- reaction HCOOH* + Cl* → HCOO* + HCl* on Mo(110) precovered with 5.3 Cl per nm², 1.12 nm² cell: rev-vdW-DF2 (remark: this method missed its lab check on clean surfaces' barriers; the layer rearranges into a higher form than its reference, and a lower one may exist; only an estimate, as no saddle converged) energy barrier measured from the isolated adsorbed reactants 0.92 eV
- conversion of adsorbed CH3OH and adsorbed fluorine into adsorbed CH3O and adsorbed HF on Ru(0001): optB88-vdW//rev-vdW-DF2 (remark: the same calculation in rev-vdW-DF2 missed its lab check; a lower minimum lies just before the saddle) energy barrier measured from the isolated adsorbed reactants 0.22 eV